First-principles data

formula  space group  system  method  remark  result
amorphous Al2O3 with 7.2 OH per 100 Å² of surface  -  inhibitor layer of isopropanol (bound by iPrOH + OH* → C3H7O* + H2O), slab cell with a surface area of 1.11 nm²  HSE06-D3(BJ)//r2SCAN+rVV10  r2SCAN+rVV10 missed its lab check on layers' densities and losses; one patch of a glass that a learned potential made; the slab has a lower form  reaction energy per added molecule (from 0 to 0.9 per nm²) -0.33 eV; reaction energy per added molecule (from 0.9 to 1.8 per nm²) -0.25 eV; reaction energy per added molecule (from 1.8 to 2.7 per nm²) -0.29 eV; reaction energy per added molecule (from 2.7 to 3.6 per nm²) -0.17 eV; reaction energy per added molecule (from 3.6 to 4.5 per nm²) 0.42 eV
α-quartz GeO2  -  Li interstitial defect, atoms exchanged with reservoirs of the pure elements  r2SCAN with HSE06 band edges  a lower state may be missing; not checked against measurements  formation energy with Fermi level in mid gap -3.31 eV; most stable charge with Fermi level in mid gap 1 e
gaseous HfMe(OMe)⁻  -  doublet, anion of: methoxo(methyl)hafnium  ωB97X-D3(BJ)  -  Hf-C distance (center to ligand) 2.264 Å; Hf-O distance 1.964 Å; C-Hf-O angle 142 degrees
freestanding ZrO2 membrane with (100) faces and 6 cation layers, derived from the antipolar orthorhombic Pbca polymorph  -  orientation referred to a 10.1 Å × 5.3 Å × 5.1 Å cell, in-plane strain ε_xx = ε_yy = -3%, uncovered faces  r2SCAN+rVV10  not checked against measurements  surface energy (mean of both faces, relative to the equally strained crystal) 2.2 J/m2; energy relative to the bulk monoclinic (P21/c) phase without strain 673.3 meV per cation; energy of the equally strained crystal that it was cut from relative to the bulk monoclinic (P21/c) phase without strain 100.7 meV per cation; magnitude of the difference between its faces' vacuum levels 0.01 eV
aqueous cleavage of the Si-O bond of SiH-O at a corner of the cage Si4O6, whose other corners bear H (a cluster model of hydrogen silsesquioxane) by water (helped by H3PO4)  -  with 3 extra explicit water molecules and 1 M etchant, via an associative route  r2SCAN-D4/SMD//B3LYP-D4  this method missed its lab check; a lower path may exist  Gibbs energy barrier at 25 °C (largest rise from the reactants or any minimum reached first) 52.6 kJ/mol; log10 of the Eyring rate per bond in s⁻¹ (25 °C, 1 mol/L of etchant) 3.6
Σ11 (77-1)/(-5-57) ATGB (tilt axis [1-10]) in fcc-Ag  -  -  r2SCAN  not checked against measurements; a lower structure may exist; the work of separation may be too high; may not be converged; may depend on the cell's size  work of separation 1.63 J/m²
OH⁻ attack on a VO(OH)2-OVO(OH)2 cluster representing V2O5 with V–O bond rupture in aqueous medium  -  reactants plus 3 explicit H2O, etchant conc. 1 M, hydrolysis route  LC-ωPBE-D3(BJ)/SMD//B3LYP-D4  this method missed its lab check; the change with temperature is unreliable; the metal has fewer neighbors than in many solids, so may react far more easily than its film; the metal may hold too few waters; ωB97M-V's barriers on metals are below measured ones; forms with a further bridge, which can be much lower, were left out  log10 of the Eyring rate per bond in s⁻¹ (80 °C, 1 mol/L of etchant) 7.1
diamond cubic Si  Fd-3m  Au on Si's site next to C on Si's site, charge 0, spin 1/2, about Cs symmetry, nucleus: Si with 3 Si at 2.34 to 2.40 Å and 1 Au at 2.47 Å, 3.75 Å from the atom with the most spin, mean of 2 alike  HSE06  the isotropic part lacks core polarization  isotropic ²⁹Si hyperfine coupling a -30.5 MHz; axial ²⁹Si hyperfine coupling b (A∥ = a + 2b) -7.10 MHz
polar Pca2₁ phase of HfO2 with 12.5 cat.% Sc and compensating vacancies on 3.12% of O sites  -  film orientation (111), 0% biaxial strain, Hf28Sc4O62 simulation cell, one quasi-random structure  r2SCAN+rVV10  not checked against measurements  mean static permittivity (at fixed strain) 21.4; static permittivity normal to the film (at fixed strain) 21.0; mean optical permittivity 4.67; static permittivity along the long axis a (at fixed strain) 19.0; static permittivity along b (at fixed strain) 21.5; static permittivity along the polar axis c (at fixed strain) 23.6
amorphous In-Ga-Zn oxide (In:Ga:Zn = 1:2:1)  -  O atom (bonded to 1 In and 2 Ga; 3.59 Å from the defect) at an O vacancy (charge +2; the missing O was bonded to 1 In and 2 Ga; nearest metals Ga at 2.0 Å, In at 2.4 Å, Ga at 2.6 Å, Zn at 2.6 Å and In at 3.2 Å)  HSE06 on r2SCAN geometries  such values missed their lab check; a learned potential made the glass; includes a lasting rearrangement of the glass  quadrupole coupling C_Q of ¹⁷O 5.38 MHz
an isolated pair of neutral Ar and K atoms  -  lowest electronic state found, relative to the separate atoms  scalar-relativistic PBE0  not checked against measurements  interaction energy (0.45 Å apart) 1071.0 eV; interaction energy (0.5 Å apart) 812.2 eV; interaction energy (0.6 Å apart) 500.7 eV; interaction energy (0.7 Å apart) 330.8 eV; interaction energy (0.8 Å apart) 218.1 eV; interaction energy (0.9 Å apart) 142.6 eV
SiH3Cl adsorbed on Si-terminated PtSi(011) (axes b < a < c)  -  -  rev-vdW-DF2  -  zero-point energy change on adsorption 0.02 eV; net Bader charge on the adsorbate -0.03 e; work function change on adsorption (one adsorbate per 1.58 nm²) -0.10 eV; highest harmonic wavenumber of the adsorbate 2189 cm-1
adsorbed Si2 on Si-terminated NiSi2(111)  -  -  optB88-vdW//rev-vdW-DF2  the same calculation in rev-vdW-DF2 missed its lab check; an adsorbate's atoms are at most weakly bonded to each other; some starts fell apart, so it may be short-lived  formation energy (against SiH4(g) and H2(g)) 0.76 eV
CH2NCHC(CH2)O adsorbed on Cu(111)  -  -  optB88-vdW//rev-vdW-DF2  the same calculation in rev-vdW-DF2 missed its lab check  formation energy (against CH4(g), NH3(g), H2O(g) and H2(g)) 5.74 eV
single molybdenum adatom on Ta(110) whose surface layer is a quarter W  -  -  RPBE  not checked against measurements; the added element's arrangement is assumed  hopping diffusion barrier in the easiest direction 1.168 eV
gas-phase dissociation CF2=C=CF2 → C3F3 + F  -  parent molecule: tetrafluoroallene  B2GP-PLYP-D3(BJ)//ωB97X-D3(BJ)  not checked against measurements  bond dissociation energy at 0 K 5.04 eV
sublimation Cu(O2CtBu)(s) → Cu(O2CtBu)(g)  -  chain structure, P-1, Z = 10 (primitive cell)  r2SCAN+rVV10//rev-vdW-DF2  the same calculation in rev-vdW-DF2 missed its lab check on differences between like compounds  static sublimation energy (no vibrations) 303.5 kJ/mol; sublimation enthalpy at 298 K (estimated as the static energy minus 2RT) 298.5 kJ/mol
isolated Hf⁰–Au⁰ atom pair  -  unrestricted formalism, lowest electronic state obtained  scalar-relativistic MP2  unlike r2SCAN's  net number of unpaired spins (0.45 Å apart) 1
isolated Cu⁰–Ba⁰ atom pair  -  lowest electronic state found, interaction energy divided by the bare nuclear Coulomb repulsion  scalar-relativistic r2SCAN  not checked against measurements  screening function (2.2 Å apart) -8.67e-05; screening function (2.4 Å apart) -0.000171
C11b MoSi2 (103)[010] symmetric tilt grain boundary containing interstitial B  -  solute coverage of one atom per 0.99 nm²  r2SCAN  not checked against measurements  Rice-Wang change in the work of separation per solute atom (negative if embrittling) (solute at its most stable site on either fracture surface) -1.68 eV; change in the work of separation per area (solute at its most stable site on either fracture surface) -0.27 J/m²; free-surface segregation energy from an interstitial site in bulk MoSi2 (negative if bound) (solute at its most stable site on either fracture surface) -2.58 eV
m-HfO2  -  H interstitial defect neighboring a La-on-Hf substitution, charge +1, spin 1/2, about C1 symmetry, nucleus: Hf with 7 O at 2.02 to 2.47 Å, 2.05 Å from the atom with the most spin  PBEsol on HSE06 geometries  -  net spin on the atom (in its Voronoi cell) -0.009 electrons
amorphous indium gallium zinc oxide with an atomic ratio of In:Ga:Zn = 1:3:6  -  O atom (bonded to 4 Zn at 1.97 to 2.04 Å), quenched sample no. 1, free of defects  r2SCAN with semicore states  such values missed their lab check; a learned potential made the glass  quadrupole coupling C_Q of ¹⁷O 3.72 MHz
the aqueous cleavage of the B-N bond of B(OH)2-NHBH2 (a cluster model of boron nitride) by H3PO4  -  3 further explicit waters, etchant at 1 mol/L, associative path  r2SCAN-D4/SMD//B3LYP-D4  this method missed its lab check  Gibbs energy of the reactant complex relative to the separated reactants (25 °C) 17.0 kJ/mol; Gibbs energy of the first transition state relative to the separated reactants (B-O forms, 25 °C) 50.7 kJ/mol; Gibbs energy of the first intermediate relative to the separated reactants (adduct, 25 °C) 39.4 kJ/mol; Gibbs energy of the second transition state relative to the separated reactants (H transfer, 25 °C) 40.6 kJ/mol; Gibbs energy of the second intermediate relative to the separated reactants (adduct, 25 °C) 44.5 kJ/mol; Gibbs energy of the third transition state relative to the separated reactants (4 H transfers, 25 °C) 74.2 kJ/mol
gas-phase reaction AsMe2(CF3) → AsMe2 + CF3  -  -  a collision-limit estimate on CCSD(T)//PBE0-D3(BJ)  not checked against measurements  log10 of an upper bound on the high-pressure rate constant in s⁻¹ (200 °C) -12.0; log10 of an upper bound on the high-pressure rate constant in s⁻¹ (300 °C) -6.6; log10 of an upper bound on the high-pressure rate constant in s⁻¹ (400 °C) -2.8
4H-SiC  P6_3mc  O interstitial defect neighboring an Al-on-Si substitution, 4H polytype, charge -1, Cs symmetry, local vibrational mode: the only one, an asymmetric C-O-Si stretch  PBEsol at r2SCAN's lattice  -  harmonic wavenumber 1228 cm-1
gas-phase dissociative electron attachment e⁻ + SiCl(NHMe) → Si(NHMe)⁻ + Cl  -  -  CCSD(T)//ωB97X-D3(BJ)  not checked against measurements; a ground state's spin is unsure  thermochemical threshold energy at 0 K 4.42 eV
SiH2Br adsorbed on Sc/Si-terminated ScSi(010) (axes c < a < b)  -  -  r2SCAN+rVV10//rev-vdW-DF2  the same calculation in rev-vdW-DF2 missed its lab check; a bond is so stretched that an adsorbate may be little more than its pieces; some starts fell apart, so it may be short-lived  formation energy (against SiH4(g), HBr(g) and H2(g)) -2.79 eV
surface reaction COH_ads → CO_ads + H_ads on CoSi(100), Co/Si termination  -  -  r2SCAN+rVV10//rev-vdW-DF2  not checked against measurements; the slab's lower magnetic state isn't used  reaction energy (each species adsorbed separately) -1.80 eV
surface reaction Al(CH3)2Cl_ads → Al(CH3)2_ads + Cl_ads on RhAl(110), Al/Rh termination  -  -  rev-vdW-DF2  this method missed its lab check  activation barrier from the adsorbed reactant 0.09 eV; energy of the transition state relative to the gas-phase reactant -1.53 eV
uncovered (110) face of molybdenum  -  C atom (bonded to 3 H and S) of intact adsorbed MeSH, coverage = 0.89/nm2  r2SCAN ΔSCF on r2SCAN+rVV10 geometries  its lab check passed, but had no case like this; at best metastable, as a reacted form is lower  core-level C 1s binding energy (from the Fermi level, calibrated to one measured line) 285.09 eV
atom of fluorine adsorbed on the AlN(10-10) slab with a single NH2 bound to each uppermost Al and a single H bound to each uppermost N  -  adsorbate loading of 1.08 per nm²  r2SCAN+rVV10  -  net Bader charge on the adsorbate -0.90 e; vacuum level shift on adsorption -0.38 eV; magnitude of the adsorbate's Hirshfeld spin moment 0.00 μB
H2O* + I* -> HI* + OH* on Ni (111)  -  -  rev-vdW-DF2  -  O-H distance in the transition state (breaking bond) 2.01 Å; H-I distance in the transition state (forming bond) 1.69 Å; magnitude of the transition state's imaginary frequency (rigid slab) 167 cm-1; net Bader charge on the adsorbate in the transition state -0.36 e; zero-point correction to the forward barrier -0.15 eV